1. (0 1 0)-oriented orthorhombic Cs₂Cu₂SSe surface in Amm2, 8.0-Å-thick slab: HSE06 ionization energy 3.46 eV
2. zinc-blende CdS in F-43m, Cr substituting for Cd, 1 in 16: r2SCAN+rVV10 (remark: doubtful: the run may have ended in a false, metastable or unconverged electronic or spin state) substitution energy 0.84 eV
3. ZrPtGe in Pnma: HSE06 density of states within about 0.4 eV of the Fermi level 0.144 states/eV per atom
4. cubic antiperovskite Ba₃SnN, In substituting for Sn (In(Sn)), sublattice concentration 1/8: optB86b-vdW (remark: doubtful: it includes the strain energy of another functional's geometry) substitution energy 0.86 eV
5. tetragonal Cd₅SSe₄ in I4̄, neutral vacancy on the Cd sublattice (V(Cd)) (next to 1 S and 3 Se), 30-atom host supercell: PBEsol (remark: doubtful) net spin moment of the cell 0.309 μB, largest spin moment on one atom 0.032 μB
6. TiSe, (11-20) film, about 8 Å thick: rev-vdW-DF2 computed band gap 0.00 eV
7. Co3AuSn2, (10-10) film, about 11 Å thick (on the ordered crystal's own axes), with Si for the outermost Sn: HSE06 density of states within about 0.2 eV of the Fermi level 0.262 states/eV per atom, spin polarisation near the Fermi level -6.88 %, largest spin moment on one atom 1.955 μB
8. Pt2SnBi in P-6m2, (11-20) surface, 10.6 Å film: r2SCAN computed band gap 0.00 eV
9. Co3Pt2Al in P4/mmm: r2SCAN+rVV10 (remark: doubtful: it includes the strain energy of another functional's geometry) formation energy -0.19 eV/atom
10. YAu₂In, (110)-cut slab, about 7 Å thick, with mercury in place of the outermost gold: v2-sregTM work function 4.28 eV
11. orthorhombic TaMoS₄ in Pmma: r2SCAN+rVV10 volume 18.9 Å³/atom
12. (112̄0)-oriented trigonal RbMgRhCl₆ surface in P312, 6.2-Å-thick slab: HSE06 mean distance to the nearest neighbour 2.385 Å, distance between the film's outermost nuclei 6.278 Å, shortest distance between two atoms 2.227 Å
13. tetragonal MgY₄Te₅ in I4/m: PET-OMat-S (machine-learned potential) formation energy -1.21 eV/atom
14. KPbIrH6 in P3m1: B1WC computed widest gap near the Fermi level 2.856 eV, computed gap between filled and empty levels 2.856 eV
15. (112̄0)-oriented rhombohedral HfTa₂NbC₄ surface in R3m, 7.9-Å-thick slab: PBEsol density of states within about 0.2 eV of the Fermi level 0.348 states/eV per atom
16. laurionite-type HPbOI: HSE06 formation energy -1.01 eV/atom
17. (1 1 0)-oriented monoclinic SrV₃O₈ surface in C2/m, 4.7-Å-thick slab: r2SCAN largest spin moment on one atom 0.822 μB
18. (112̄0)-oriented rhombohedral Pt₂AgB surface in R3m, 4.5-Å-thick slab: HSE06 (remark: doubtful) density of states within about 0.2 eV of the Fermi level 0.335 states/eV per atom
19. MgHg3S4 in P-43m, Au substituting for Mg, 1 in 4: optB88-vdW (remark: doubtful: it includes the strain energy of another functional's geometry) substitution energy 4.20 eV
20. hexagonal Ti₃₅Sn in P6/mmm: HSE06 density of states within about 0.4 eV of the Fermi level 0.625 states/eV per atom
21. monoclinic ZrSn₃Se₈ in P2/m, As substituting for Se (As(Se)) (site 1 of 3), sublattice concentration 1/16: PET-OMat-S+D3(BJ) (machine-learned potential) substitution energy 1.50 eV
22. (1 0 1)-oriented tetragonal cobalt digermanide surface in I4/mcm, 9.4-Å-thick slab: HSEsol computed band gap 0.00 eV; vs experiment: bulk CoGe2 (phase not stated): band gap 0 eV (metallic, no gap)
23. orthorhombic TaGeTe₄ in Cmc2₁: r2SCAN computed band gap 0.00 eV
24. (101̄0)-oriented hexagonal YbAuIn surface in P6̄2m, 20.2-Å-thick slab: PET-OMat-S (machine-learned potential) surface energy 1.09 J/m2
25. Sc2VFeO6 in P21/c: HSE06 largest spin moment on one atom 4.156 μB
26. monoclinic NaAg₁₁Sb₄O₁₆ in P2: HISS mean electron effective mass 0.38 m_e
27. (1 0 0)-oriented orthorhombic YCoSn surface in Pnma, 10.8-Å-thick slab: r2SCAN+rVV10 work function 4.38 eV
28. (112̄0)-oriented rhombohedral Ir₂CoZn surface in R3m, 8.1-Å-thick slab: BEEF-vdW work function 4.72 eV
29. orthorhombic MgHfZnCd in Pmmm: SCAN computed band gap 0.00 eV
30. (0 1 0)-oriented orthorhombic Sr₂PdAuIn₄ surface in Amm2, 4.6-Å-thick slab: rev-vdW-DF2 work function 3.51 eV
31. monoclinic RuCu₅ in Pm: r2SCAN bulk modulus 184 GPa
32. (112̄0)-oriented rhombohedral Au₂AgZn surface in R3̄m, 13.1-Å-thick slab: SG4 (remark: doubtful: it includes the strain energy of another functional's geometry) surface energy 1.19 J/m2